r2SCAN meta-GGA predicts that Mg migration along the Σ5 (210)[001] symmetric tilt grain boundary in fcc Ir (remark: this method missed its lab check) has a ΔE_sub of Mg relative to the most stable Mg state there of 0.00 eV, an energy of the Mg–vacancy complex on Ir sites above the most stable Mg configuration there of 0.77 eV and a ΔE of the Mg interstitial or interstitialcy vs. the most stable Mg configuration there of 1.79 eV.
optB88-vdW on rev-vdW-DF2 geometries gives an ordered monolayer of the carboxylic acid C7H6O2 (R-COOH → RCOO* + H*, R = phenyl, H* on a surface anion) on bare MgO(100) (3.25 molecules per nm², 2 per cell) (remark: this kind of calculation missed its lab check; such changes were mostly too negative) a work function shift relative to the uncoated surface, from the vacuum potential step in the absence of band bending of 0.45 eV.
rev-vdW-DF2 predicts that the band of the Hf-N stretch of N bonded to two C and Hf (mixed with the rock of CH3 bonded to N; symmetric N-C stretch of CH3 bonded to N; the higher in wavenumber of 2 such; one mode per cell) at the reacting site after the step HfCp(NMe2)3 → Hf(C5H5)(NMe2)2* + NMe2* on clean (100) face of silicon with p(2×2)-ordered buckled dimers (computational cell 1.2 nm² in area) (remark: the product may have lower forms) has an average length of the stretching bonds of 2.032 angstrom.
PBEsol on HSE06 geometries gives Ag(Si) in 4H-silicon carbide (4H polytype, charge -1, spin 1, on the hexagonal site of Si, about C3v symmetry, nucleus: Si with 4 C at 1.84 to 1.90 Å, 1.84 Å from the atom with the most spin, mean of 6 alike) (remark: the isotropic part lacks core polarization) a ²⁹Si isotropic hf coupling (Axx + Ayy + Azz)/3 of 3.95 MHz and an anisotropic ²⁹Si hyperfine constant b (A∥ = a + 2b) of -0.38 MHz.
r2SCAN molecular dynamics gives the recoil ejection of H from the surface of β-Si3N4(0001) surface with 6.0 OH/nm² and 6.0 NH/nm² (PKA: H with 1 H–N bond to the surface, depth from topmost atom: 0.69 Å, E_PKA = 5.403 eV, direction: outward normal, cell: 1.50 nm², temperature: 0 K, one trajectory) a site-projected magnetic moment of the H (atomic spheres) at 38.53 fs of 0.38 μ_B.
r2SCAN-D4/SMD//B3LYP-D4 predicts that the combined attack of HF and H3O⁺ on a ScF2(H2O)-NHSc(OH)2(H2O) cluster representing ScN with Sc–N bond rupture in aqueous medium (extra explicit H2O: 3, etchant: 1 mol/L, preassociated, pathway: metal binds incoming ligand first) (remark: this method missed its lab check; the metal has fewer neighbors than in many solids, so may react far more easily than its film; the metal may hold too few waters; ωB97M-V's barriers on metals are below measured ones; forms with a further bridge, which can be much lower, were left out) has an activation free energy at 25 °C (largest rise from the reactants or any earlier minimum) of 50.5 kJ/mol and a log10 of the Eyring rate constant per bond (s⁻¹) at 25 °C and 1 M preassociated etchant of 3.9.
rev-vdW-DF2 gives the reaction Rh(CH2CHCH2)2* + O* → Rh(CH2CHCH2)(CH2CHCH)* + OH* on Rh(100) (remark: this method missed its lab check) a reaction barrier referenced to the separately adsorbed reactants of 0.91 eV.
DFT (PBEsol) predicts that the band of the umbrella of CH3 bonded to O (3 modes per cell) at the reacting site before the step O-Hf(OMe)3* → O-HfH(OMe)2* + H2C=O (earlier: Hf(OMe)4 monomer binds at O-H and loses OMe as MeOH) on α-cristobalite SiO2(101) slab bearing 4.9 single silanols (≡Si-OH) per square nanometer of surface (computational cell 1.6 nm² in area) (remark: not checked against measurements) has an IR band intensity per simulation cell (electric field along the surface normal) of 0.3 km/mol.
PBE0-D3(BJ)//ωB97X-D3(BJ) predicts that an intermediate of the gas-phase ligand exchange Sc(N(CH3)2)3 + Zn(C2H5)2 → Sc(N(CH3)2)2(C2H5) + Zn(N(CH3)2)(C2H5) (on the singlet surface, new bonds made with the old ones still present) (remark: not checked against measurements) has an enthalpy minus the summed enthalpies of the isolated reactants, all at 298 K of -111.9 kJ/mol.
r2SCAN meta-GGA predicts that GaN:Bi (P6₃mc) with [Bi] = 6.1×10²⁰ cm⁻³ (1.39% of N sites) (non-SOC calculation, ordered array of neutral impurities, host at its undoped r2SCAN lattice constants) (remark: not checked against measurements) has a number of mobile carriers per dopant in the bands of the host of 0.00.
CCSD(T)//ωB97X-D3(BJ) gives the gas-phase dissociative electron attachment e⁻ + ZrCl2(OiPr) → ZrCl(OiPr) + Cl⁻ (remark: not checked against measurements; a ground state's spin is unsure) a thermodynamic threshold energy at 0 K of 1.90 eV.
r2SCAN ΔSCF predicts that an O atom (neighbours Ga at 1.90 Å (which has 4 O), Ga at 2.00 Å (3 O), Ga at 2.02 Å (3 O), In at 2.31 Å (6 O); 2.87 Å from the defect) at an O vacancy holding one H (charge -1; as H on metal; the missing O was bonded to 3 Ga; nearest metals Ga at 2.0 Å, Ga at 2.2 Å, Ga at 2.2 Å, Ga at 3.4 Å and In at 3.5 Å) in a-InGaO (In:Ga = 1:5) (remark: not checked against measurements; a learned potential made the glass; it may ionize in a larger cell; metals trap two of the electrons, and in HSE06 such forms are almost never as stable as charge +1; without the cell's charged background, about 0.2 eV higher per unit of positive charge) has a XPS chemical shift ΔEb of the O 1s level relative to its mean in the defect-free film of 0.17 eV.
ωB97M-V//r2SCAN+rVV10 gives the reaction Y(CF3COO)2* + CF3COOH(g) → Y(CF3COO)3* + H* (on O) at a top Y atom (originally bonded to 5 O) on clean Y2O3(111), bixbyite (D5_3) structure (periodic surface cell, 1.94 nm² in area) (remark: not checked against measurements; a state may be metastable) a ΔE_rxn for the ligand-uptake step of -2.48 eV.
r2SCAN+rVV10//rev-vdW-DF2 predicts that MoO2F2 adsorbed on Mo(110) with an O precoverage of 10.7 nm⁻² (slab area 1.12 × 10⁻¹⁴ cm² per cell) (remark: the same calculation in rev-vdW-DF2 missed its lab check on clean surfaces; the layer rearranges into a higher form than its reference, and a lower one may exist; the layer has a lower arrangement that the search missed) has an adsorption energy E_ads (negative = bound) of -2.95 eV.
BEEF-vdW on rev-vdW-DF2 geometries predicts that an ordered monolayer of the thiol C6HF5S (R-SH → RS* + ½ H2, R = pentafluorophenyl) on clean TiN(100) surface (molecules packed at 2.8 per nm², 1 to a cell) (remark: not checked against measurements) has an average reaction energy per adsorbate (uncoated surface and gas as reference, negative = favourable) of -1.47 eV and a work function of the unfunctionalized surface of 3.15 eV.
a mean-field microkinetic model on optB88-vdW//rev-vdW-DF2 (worse than guessing on published processes) gives thermal ALD of CuAl2 on Al/Cu-terminated θ-CuAl2(101) from [Cu(iPr-amd)]2, then Al(CH3CH(CH2)CH3)3 (doses: 10 Pa for 2 s then 100 Pa for 10 s, with 5 s purges, iPr-amd: N,N'-diisopropylacetamidinate) (remark: this model missed its lab check; growth from the precursor alone may be false; the precursor already loosens a ligand as it lands; the model has no sink for the precursor's carbon, so any that stays limits growth; saturation is unsure, as dense layers rebuild the surface; unlimited, CVD-like growth from an endless supply of gas, off the film's composition, with solid AlN favoured; the amount may depend on the film's assumed reach; the co-reactant alone keeps depositing its own metal) a net areal density of Al atoms added per cycle at 400 °C of 1.5e+06 atoms/nm² and a net areal density of Cu atoms added per cycle at 400 °C of 63 atoms/nm².
rev-vdW-DF2 predicts that AlH(CH3)2(ad) → Al(CH3)2(ad) + H(ad) on Al/Ir-terminated IrAl(110) precovered with 15.6 × 10¹⁴ Ir atoms/cm² (slab area 1.02 × 10⁻¹⁴ cm² per cell) has a d(Al–H) at the transition state for the bond being cleaved of 2.85 angstrom, an imaginary frequency of the transition state (magnitude, rigid slab) of 450 cm⁻¹, a net Bader charge of the adsorbate at the transition state of 1.09 e and a ZPE difference between transition state and initial state of -0.06 eV.
ωB97M-V/C-PCM//B3LYP-D4 predicts that the aqueous oxidation of the Si-Si bond of Si(SiH3)3-SiH3 (a cluster model of silicon) by H2SO5 (3 further explicit waters, etchant at 1 mol/L, its parts already together, one-step oxidation) (remark: this method missed its lab check; the change with temperature is unreliable; another saddle is lower in this method) has a log10 of the Eyring rate constant per bond (s⁻¹) at 80 °C and 1 M preassociated etchant of -10.9 and a log10 of the Eyring rate constant per bond (s⁻¹) at 130 °C and 1 M preassociated etchant of -9.1.
PBEsol ΔSCF on r2SCAN+rVV10 geometries predicts that a Si atom (in Cl2HSi; bonded to H and 2 Cl, and to O of the surface) of reacted SiHCl3 (split into Cl2HSi (on O) and Cl (on Al)) on a-Al2O3 (7.2 F/nm²) (adsorption density 0.90 nm⁻²) (remark: not checked against measurements; one small patch, and a learned potential made the glass; the surface is metastable, as it has a lower form; other products may be lower) has a Si 2p3/2 BE relative to that of Si coordinated to H and 3 Cl in SiHCl3 vapor of -0.54 eV.
harmonic transition-state theory on rev-vdW-DF2 gives the reaction SiH2N(C(CH3)(NCH3))(CH3)* → Me-amd* + SiH2* on Ni/Si-terminated NiSi(010) (axes b < a < c) (Me-amd: N,N'-dimethylacetamidinate) (remark: this method missed its lab check on barriers) a log₁₀ of the forward rate constant kf (s⁻¹) at 200 °C of 8.9, a log₁₀ of the forward rate constant kf (s⁻¹) at 300 °C of 9.7, a log₁₀ of the forward rate constant kf (s⁻¹) at 400 °C of 10.2 and a log10 of the site-normalized backward rate constant in s⁻¹ at unit coverages, 300 °C of 2.6.
r2SCAN+rVV10//rev-vdW-DF2 predicts that atomic C adsorbed on Ni-terminated δ-Ni2Si(100) (axes b < a < c) precovered with 13.4 Si per nm² (1.05 nm² cell) (remark: the same calculation in rev-vdW-DF2 missed its lab check on clean surfaces) has a formation energy relative to CH4(g) and H2(g) of 1.91 eV and an E_ads − E_ads(clean surface), positive if weaker of -0.64 eV.
DD-RSH-CAM gives Ag(i) in cristobalite-like germanium diselenide (#122) a d_min(Ag–Se), q = +1 of 2.64 angstrom, a d_min(Ag–Se), q = -1 of 2.62 angstrom and a d_min(Ag–Se), q = -2 of 2.63 angstrom.
r2SCAN+rVV10 predicts that one He atom on free-standing monolayer 1H-MoS2 with a hole of one ring (three Mo and three S columns) (translocation transition state) has a guest–midplane distance of 1.14 angstrom, a lateral offset from the center of the defect of 0.05 angstrom, a Bader effective charge of He of -0.02 e, a shortest distance between the guest He and the Mo atoms of the sheet of 3.80 angstrom, a shortest distance between the guest He and the S atoms of the sheet of 3.45 angstrom and an average in-plane outward relaxation of the nearest Mo atoms away from the guest of 0.01 angstrom.
r2SCAN meta-GGA predicts that H(i) in cuprous oxide (#224) (charge +1, Cs symmetry, local vibrational mode: the 5th highest of 6 found about its light atoms, mostly of atoms other than the defect's H, in a phonon gap) (remark: its lab check passed, but had no case like this; the structure may be metastable in r2SCAN) has a harmonic frequency ω of 474 cm⁻¹, a harmonic wavenumber with deuterium substituted for the hydrogen atom of the defect of 457 cm⁻¹ and a harmonic vibrational frequency with ¹⁸O substituted for ¹⁶O at an O site 0.98 Å from the defect H atom of 456 cm⁻¹.
RPBE//r2SCAN+rVV10 gives the etch step *Ga + *OH + HI(g) → *Ga-I + H2O(g) (HI turning OH into H2O) on hydroxylated β-Ga2O3(010) with 5.8 μ1-OH and 5.8 μ-OH per nm² (simulation box with 1.37 nm² in-plane area) (remark: not checked against measurements; a better way to the gas may need less) a desorption energy E_des of the volatile product of 0.57 eV.
r2SCAN meta-GGA predicts that In_Hf near the a-HfO2/a-In2O3 interface (at a depth of 1.3 Å in amorphous HfO2 from interface 1, 6-fold coordinated by O) (remark: one site in one model; a metastable level in HSE06; involves a charge at which the stack's own anions bond to each other; not converged with the cell's size; the same calculation in HSE06 missed its lab check) has an E(+1/0) − EV, with EV of amorphous In2O3 of 1.00 eV.
r2SCAN meta-GGA predicts that an O atom (bonded to 2 In and 2 Zn; 2.19 Å from the defect) at an O vacancy (charge +2; the missing O was bonded to 1 In and 2 Zn; nearest metals Zn at 2.2 Å, In at 2.2 Å, Zn at 2.2 Å, Zn at 2.5 Å and Zn at 2.8 Å) in a-InZnO (In:Zn = 1:3) (remark: not checked against measurements; a learned potential made the glass; without the cell's charged background, about 0.2 eV higher per unit of positive charge; with the core hole its sign may differ) has an initial-state O 1s binding energy relative to the average for oxygen in the defect-free film of 0.31 eV and an initial-state ΔBE(O 1s) vs. the same atom without the defect of 0.21 eV.
r2SCAN meta-GGA gives As on N's site next to B on Ga's site in wurtzite GaN (P63mc) (charge +4, C1 symmetry, local vibrational mode: the 5th highest of 5 found about its light atoms, in a phonon gap) (remark: its lab check passed, but had no case like this; further local modes may be missing) a harmonic frequency ω of 383 cm⁻¹ and a harmonic local-mode frequency with boron-10 substituted for the defect's boron-11 atom of 386 cm⁻¹.
G0W0@ωB97X-D3(BJ)//ωB97X-D3(BJ) gives gaseous SiMe2F(NHSiMe3) (name: fluorodimethyl(trimethylsilylamino)silane) a binding energy of occupied level 7 counted down from the HOMO, degenerate levels counted once of 13.6 eV, a binding energy of occupied level 8 counted down from the HOMO, degenerate levels counted once of 13.9 eV, a binding energy of occupied level 9 counted down from the HOMO, degenerate levels counted once of 13.9 eV, a binding energy of occupied level 10 counted down from the HOMO, degenerate levels counted once of 14.2 eV, a binding energy of occupied level 11 counted down from the HOMO, degenerate levels counted once of 14.4 eV and a binding energy of occupied level 12 counted down from the HOMO, degenerate levels counted once of 14.6 eV.
rev-vdW-DF2 predicts that a ZrSSe (S-Zr-Se from the bottom) on SnSe2 bilayer as its top layer slides from the AbC AbC into the AbC BcA stacking (stacking written from the bottom layer up, anion sites capitalized, lattice mismatch fully accommodated by strain) (remark: not checked against measurements) has a lattice parameter a of 3.772 angstrom, an electrostatic potential step change (top − bottom, in vacuum) of 21.0 mV and an out-of-plane 2D switchable polarisation (magnitude of ΔPz/2) of 0.093 pC/m.
HSE06 hybrid DFT gives an Y(Hf)-F(O) pair in monoclinic hafnium oxide (#14) (charge +1, spin 1/2, on the O site with 3 Hf at a mean 2.08 Å, about C1 symmetry, nucleus: Hf with 7 O at 2.04 to 2.25 Å, 3.49 Å from the atom with the most spin) (remark: the isotropic part lacks core polarization) a smallest-magnitude principal value of the ¹⁷⁷Hf hyperfine tensor of -4.03 MHz, an intermediate-magnitude principal value of the ¹⁷⁷Hf hyperfine tensor of -4.14 MHz and a principal component of A(¹⁷⁷Hf) with the largest absolute value of -4.29 MHz.
rev-vdW-DF2 predicts that an ordered monolayer of the carboxylic acid C12H22O2 (R-COOH → RCOO* + ½ H2, R = undec-10-enyl) on unmodified cobalt (0001) (molecules packed at 5.44 per nm², 2 to a cell) (remark: not checked against measurements; uncertain by about 0.2 μB) has a m_spin(coated FM slab) − m_spin(uncoated FM slab) of -0.1 μB per molecule.